Formula & Symmetry & Case & Functional & N(E) within ~0.4 eV of E$_{F}$ [states/eV per atom] \\
\hline
Au4 In7 Sn1 & No. 215 & magnesium dopant on an indium site (MgIn) (site 1 of 3), substitution level 1/14 & GGA-PBE & 0.348 \\
SnGe & P4/nmm & - & GGA-PBE & 0.499 \\
MgSiTe3 & R3m & Ge substituting for Si, 1 in 7 & DFT-LDA & 0.546 \\
iridium dioxide & No. 65 & (110) biaxial strain, ε$_{∥}$ = +1% & GGA-PBE & 0.479 \\